Simulation summary

isolated Cu adatom on Mo(110) with 25% Co in the top layer | RPBE (remark: not checked against measurements; the added element's arrangement is assumed) | activation energy for adatom hopping along the easiest direction: 0.364 eV | energy barrier for the exchange mechanism with a surface atom: 1.257 eV
a-InZnO (In:Zn = 1:3), O atom (neighbours Zn at 1.89 Å (which has 4 O), Zn at 1.94 Å (4 O), Zn at 1.98 Å (4 O), Zn at 2.08 Å (4 O)), defect-free, quenched sample 2 | r2SCAN (remark: not checked against measurements; a learned potential made the glass) | initial-state O 1s core-level binding energy shift relative to the O average in the defect-free film: 0.41 eV
an isolated pair of neutral Sn and Te atoms, lowest electronic state found, head-on collision, by centre-of-mass energy | scalar-relativistic PBE0 (remark: not checked against measurements) | internuclear separation at closest approach for E = 1 eV: 1.976 Å | internuclear separation at closest approach for E = 3 eV: 1.908 Å | internuclear separation at closest approach for E = 10 eV: 1.754 Å | internuclear separation at closest approach for E = 30 eV: 1.534 Å | internuclear separation at closest approach for E = 100 eV: 1.249 Å | internuclear separation at closest approach for E = 300 eV: 1.000 Å
vaporization of solid Mn2(CO)10 to Mn2(CO)10(g), molecular crystal, space group C2/c, 2 formula units per primitive cell | PBE0-D4//rev-vdW-DF2 (remark: the same calculation in rev-vdW-DF2 missed its lab check on differences between like compounds) | electronic sublimation energy (no vibrational corrections): 88.2 kJ/mol | sublimation enthalpy ΔH_sub at 298 K: 83.4 kJ/mol | D4 London dispersion contribution to the sublimation energy (no vibrations): 103.1 kJ/mol
low quartz (silicon(IV) oxide), complex formed by substitutional Zr on the Si site and a Na interstitial defect, charge +1 | r2SCAN (remark: such values missed their lab check) | initial-state shift in O 1s core-electron binding energy (ΔCEBE) from its perfect-crystal value, for a single atom 3.4 Å from the defect center: 1.17 eV | initial-state shift in O 1s core-electron binding energy (ΔCEBE) from its perfect-crystal value, for a single atom 3.5 Å from the defect center: 1.20 eV | initial-state shift in O 1s core-electron binding energy (ΔCEBE) from its perfect-crystal value, for a single atom 3.6 Å from the defect center: 1.22 eV | initial-state Si 2p ΔBE referenced to the defect-free host (1 atom, distance to defect center 3.7 Å, algebraic minimum over 2 nonequivalent sites at that distance): 0.49 eV | Si 2p BE(defective) − BE(pristine), initial state only, single atom, higher-valued of 2 kinds of site at 3.7 Å from the defect centre: 0.90 eV | initial-state shift in Si 2p core-electron binding energy (ΔCEBE) from its perfect-crystal value, for a single atom 4.0 Å from the defect center: 0.47 eV
monoclinic HfO2, space group P21/c, with Al on 12.5% and Ta on 12.5% of cation sites, stress-free, one quasi-random Hf24Al4Ta4O64 cell | r2SCAN+rVV10 | Born effective charge Z* of Al (average): 3.42 e | Born effective charge Z* of Hf (average): 5.13 e | Born effective charge Z* of Ta (average): 6.11 e | Born effective charge Z* of O (average): -2.52 e
cubic ruthenium monoaluminide (space group Pm-3m, No. 221), randomly distributed Al vacancies, 11.8 per 100 lattice sites, or 24% of the Al sites | PBEsol | typical Al–Al nearest-neighbor distance: 2.80 Å | typical nearest-neighbor distance from Al to Ru: 2.50 Å | typical Ru–Ru nearest-neighbor distance: 2.64 Å
free-standing (011) slab of polar orthorhombic (Pca21) ZrO2 with 8 cation layers, polar axis c, 1×2 cell, with 1 × (F⁻ added on the positive face and O replaced by F on the negative face) per 76 Å² cell | PBEsol on r2SCAN+rVV10 geometries (remark: not checked against measurements; includes the effect of the field from its faces' net charge; it may have no barrier to the lower form; only metastable) | surface excess energy per unit area, averaged over the top and bottom surfaces and referenced to the crystal and free HF and H2O at 0 K: 1.166 J m-2 | energy measured from bulk monoclinic (P21/c) and reservoirs of free HF and H2O at 0 K: 396.4 meV per cation